Simulation summary

Within CCSD(T)//ωB97X-D3(BJ), the gas-phase dissociative ionization e⁻ + Ru(allyl)I → Ru(allyl)⁺ + I + 2 e⁻ (remark: not checked against measurements) is found to have a thermochemical threshold energy at 0 K of 9.60 eV.

gaseous Si(SiCl3)Cl (name: chloro(trichlorosilyl)silicon) was studied in binary-encounter-Bethe (BEB) theory on Hartree-Fock orbitals with an ωB97M-V threshold (remark: not checked against measurements), where its total electron-impact ionization cross section at 70 eV equals 17.8 Å², its total electron-impact ionization cross section at 100 eV equals 17.0 Å², its total electron-impact ionization cross section at 200 eV equals 12.9 Å², its total electron-impact ionization cross section at 500 eV equals 7.32 Å² and its total electron-impact ionization cross section at 1000 eV equals 4.37 Å².

Within r²SCAN-D4//ωB97X-D3(BJ), the gas-phase dissociative electron attachment e⁻ + PH2(OtBu) → PH2⁻ + OtBu (remark: not checked against measurements) is found to have a thermochemical threshold energy at 0 K of 1.94 eV.

the fourth transition state in the aqueous cleavage of the Si-O bond of Si(NHSiH3)2(OH)-OSiH3 (a cluster model of silicon oxynitride) by H3PO4 (3 further explicit waters, etchant at 1 mol/L, associative path; at this point: 2 H transfers) was studied in ωB97M-V/SMD//B3LYP-D4, where its Si-O Wiberg bond order (bond to the leaving group) equals 0.59, its intrinsic atomic orbital charge on the central Si equals 1.76 e and its intrinsic atomic orbital charge on the leaving O equals -1.03 e.

Within DFT-r2SCAN, Ru substituting for Al at the Σ3 (112)[1-10] symmetric tilt grain boundary in RuAl with the CsCl structure (1 antisite/0.87 nm²) (remark: not checked against measurements; the host has moments that may be an artifact) is found to have a Rice-Wang change in the work of separation per antisite atom (negative if embrittling) (antisite atom at its most stable site on either fracture surface) of 0.77 eV, a change in the work of separation per area (antisite atom at its most stable site on either fracture surface) of 0.14 J/m² and a free-surface segregation energy from a substitutional site in bulk RuAl (negative if bound) (antisite atom at its most stable site on either fracture surface) of -0.22 eV.

the gas-phase reaction Al(CH3)3 + SiH3OH → Al(OSiH3)(CH3)2 + CH4 (second reactant: a molecular model of a lone silanol, in its smallest model; surface modeled: silica) was studied in transition-state theory with Eckart tunneling on CCSD(T)//ωB97X-D3(BJ) (remark: not checked against measurements; overstated, as the saddle lies below the reactants), where its log10 of the rate constant in cm³ molecule⁻¹ s⁻¹ (100 °C, high-pressure limit) equals -11.9, its log10 of the rate constant in cm³ molecule⁻¹ s⁻¹ (200 °C, high-pressure limit) equals -12.4, its log10 of the rate constant in cm³ molecule⁻¹ s⁻¹ (300 °C, high-pressure limit) equals -12.7 and its log10 of the rate constant in cm³ molecule⁻¹ s⁻¹ (400 °C, high-pressure limit) equals -12.9.

gaseous LaH (name: lanthanum monohydride) was studied in CCSD(T)//ωB97X-D3(BJ) (remark: not checked against measurements; not a one-electron transition, so may not be a spectrum's first strong band), where its vertical ionization energy equals 5.62 eV.

Within PBEsol + a Boltzmann size-effect model, NbRh [Pmma, no. 51] (single-crystalline, (110) top surface, in-plane current with I ⟂ [001], specularity parameter p = 0 at all surfaces) (remark: not checked against measurements; its bulk resistivity comes from a calculation that missed its lab check; the lattice has imaginary phonons at 295 K in one or more functionals) is found to have a thin-film resistivity at 295 K (5 nm thick) of 58.1 μΩ cm, a thin-film resistivity at 295 K (10 nm thick) of 53.0 μΩ cm and a thin-film resistivity at 295 K (20 nm thick) of 50.6 μΩ cm.

Within harmonic transition-state theory on r²SCAN+rVV10//rev-vdW-DF2, loss of a C atom from CCHC* to the Ir(111) surface, leaving CHC* + C* (remark: the same calculation in rev-vdW-DF2 missed its lab check on barriers) is found to have a log10 of the forward rate constant in s⁻¹ (200 °C) of 1.3, a log10 of the forward rate constant in s⁻¹ (300 °C) of 3.5, a log10 of the forward rate constant in s⁻¹ (400 °C) of 5.0 and a log10 of the backward rate constant in s⁻¹ (300 °C, per site at unit coverages) of 2.1.

An O atom (neighbours Ga at 1.87 Å (which has 3 O), Ga at 1.88 Å (4 O), Ga at 1.89 Å (4 O); 3.4 Å from the defect) at an O vacancy holding one H (charge 0; as H on metal; the missing O was bonded to 3 Ga; nearest metals Ga at 1.7 Å, Ga at 1.9 Å, Ga at 2.5 Å, Ga at 3.3 Å and Ga at 3.3 Å) in amorphous Ga2O3 was studied in LAK on r²SCAN geometries (remark: not checked against measurements; a learned potential made the glass; this form is never the stable one in HSE06), where its isotropic ¹⁷O hyperfine coupling equals -85.0 MHz, its principal ¹⁷O hyperfine value (smallest in size) equals -74.0 MHz, its principal ¹⁷O hyperfine value (middle in size) equals -74.0 MHz and its principal ¹⁷O hyperfine value (largest in size) equals -106 MHz.

Within PBEsol on r²SCAN geometries, W-for-Ta substitution in amorphous Ta4N5 (averaged over sites) (remark: not checked against measurements; a learned potential made the glass) is found to have a substitution energy (against bulk W and bulk Ta) of 1.63 eV.

monoclinic (P21/c) Hf0.5Zr0.5O2 with Sn on 6.25% of the cation sites and uncompensated vacancies on 3.12% of the O sites (stress-free, one quasi-random Hf15Zr15Sn2O62 cell) was studied in DFT-HSE06 (remark: not checked against measurements), where its shortest edge of the pseudocubic cell equals 5.118 Å, its middle edge of the pseudocubic cell equals 5.176 Å and its longest edge of the pseudocubic cell equals 5.321 Å.